{"compound": "KMgAs", "space_group": "P4/nmm", "method": "r2SCAN+rVV10", "rms displacement of K along c at 298 K [Å]": 0.131, "rms displacement of K perpendicular to c at 298 K [Å]": 0.141, "rms displacement of Mg along c at 298 K [Å]": 0.116, "rms displacement of Mg perpendicular to c at 298 K [Å]": 0.098, "rms displacement of As along c at 298 K [Å]": 0.106, "rms displacement of As perpendicular to c at 298 K [Å]": 0.095}
{"compound": "Cs4CdSb2Cl12", "space_group": "R-3m", "method": "r2SCAN+rVV10", "distance between the nearest antimony and chlorine atoms [Å]": 2.50, "distance between the nearest cadmium and chlorine atoms [Å]": 2.60, "distance between the nearest cesium and chlorine atoms [Å]": 3.68}
{"compound": "Sr2YAlS5", "space_group": "Cmc21", "system": "at 600 K", "method": "DFT (r2SCAN)", "phonon thermal conductivity (κ_ph) [W m-1 K-1]": 1.2, "lattice thermal conductivity κ_pure of isotopically pure material [W m-1 K-1]": 1.3, "lattice thermal conductivity κ_L for 100 nm grains [W m-1 K-1]": 1.1, "thermal diffusivity due to phonons [mm²/s]": 0.74, "isochoric heat capacity per unit volume [MJ/(m³ K)]": 1.68, "heat-capacity-weighted mean anharmonic linewidth relative to frequency (%)": 3.8}
{"compound": "CuAu-ordered InAlAs₂", "method": "hybrid DFT (HSE06)", "high-frequency dielectric constant": 9.47, "optical refractive index": 3.08, "birefringence": 0.005, "R (below E_g)": 0.260, "electronic polarisability [Å³ per formula unit]": 17.8}
{"compound": "melilite-type Pr₂Be₂GeO₇", "method": "DFT (r2SCAN)", "high-frequency dielectric constant": 3.63, "lattice contribution to the static dielectric constant": 7.38, "optical refractive index": 1.91, "birefringence": 0.046, "R (below E_g)": 0.097, "electronic polarisability [Å³ per formula unit]": 16.0}
{"compound": "orthorhombic Al₅O₃N₃", "space_group": "Pmm2, No. 25", "system": "T/K = 600", "method": "DFT (r2SCAN)", "upper cut-off frequency enclosing 50% of the integrated spectral thermal conductivity κ(ω) [1/cm]": 152, "upper cut-off frequency enclosing 90% of the integrated spectral thermal conductivity κ(ω) [1/cm]": 376}
{"compound": "rhombohedral ammonium beryllium borate fluoride (NH₄Be₂(BO₃)F₂)", "space_group": "R3, No. 146", "system": "electron carriers", "method": "r2SCAN with spin–orbit coupling", "thermopower S with 1e+18 carriers/cm³ at room temperature [μV/K]": -422, "thermopower S with 1e+19 carriers/cm³ at room temperature [μV/K]": -230, "thermopower S with 1e+20 carriers/cm³ at room temperature [μV/K]": -78}
{"compound": "orthorhombic SrSi₆N₈", "space_group": "Imm2, No. 44", "method": "DFT (r2SCAN)", "m_h* (Fröhlich model) [m₀]": 1.8, "electron Fröhlich mass [m₀]": 1.9}
{"compound": "Ho3Au3Sb4", "space_group": "I-43d", "system": "at 300 K", "method": "DFT (r2SCAN)", "upper cut-off frequency enclosing 50% of the integrated spectral thermal conductivity κ(ω) [1/cm]": 25, "upper cut-off frequency enclosing 90% of the integrated spectral thermal conductivity κ(ω) [1/cm]": 69}
{"compound": "cubic Ti₈CN₇", "space_group": "Fm3̄m, No. 225", "system": "Ti(2p) photoemission peak, reference: titanium, in space group 194", "method": "DFT (r2SCAN)", "Fermi-referenced E_B [eV]": 454.72, "binding energy shift ΔE_B [eV]": 0.92, "core-level binding energy shift due to initial-state effects [eV]": 0.98, "final-state screening contribution to the chemical shift [eV]": -0.06}
{"compound": "orthorhombic CuInTeS", "space_group": "I2₁2₁2₁, No. 24", "system": "holes in the valence band", "method": "HSE06 with spin–orbit coupling", "thermopower S with 1e+18 carriers/cm³ at 900 K [μV/K]": 434, "thermopower S with 1e+19 carriers/cm³ at 900 K [μV/K]": 436, "thermopower S with 1e+20 carriers/cm³ at 900 K [μV/K]": 262, "thermopower S with 1e+21 carriers/cm³ at 900 K [μV/K]": 131}
{"compound": "TiNbP", "space_group": "Pnma", "method": "DFT (r2SCAN)", "ħω_max [meV]": 57}
{"compound": "trigonal FeGaTeO₆", "space_group": "P3̄1c, No. 163", "system": "T/K = 600", "method": "r2SCAN+U", "upper cut-off frequency enclosing 50% of the integrated spectral thermal conductivity κ(ω) [1/cm]": 80, "upper cut-off frequency enclosing 90% of the integrated spectral thermal conductivity κ(ω) [1/cm]": 263}
{"compound": "rhombohedral bismuth nickel oxide (BiNiO₃)", "space_group": "R3, No. 146", "system": "T/K = 600", "method": "r2SCAN+U", "upper cut-off frequency enclosing 50% of the integrated spectral thermal conductivity κ(ω) [1/cm]": 46, "upper cut-off frequency enclosing 90% of the integrated spectral thermal conductivity κ(ω) [1/cm]": 95}
{"compound": "tetragonal ordered Ga₀.₅Al₀.₅Sb", "space_group": "P4̄m2, No. 115", "system": "Sb(3d5/2) photoemission peak", "method": "hybrid DFT (HSE06)", "binding energy with respect to the top of the valence band [eV]": 524.77}
{"compound": "trigonal magnesium zinc nickel fluoride MgZnNiF₆", "space_group": "P3̄1c, No. 163", "system": "T/K = 600", "method": "r2SCAN+U", "percentage ratio of third-order to harmonic forces under classical thermal sampling": 29, "percentage contribution of four-phonon processes to the scattering of heat-carrying phonons": 10, "coherences' conductivity κ_C as a percentage of total lattice thermal conductivity": 22}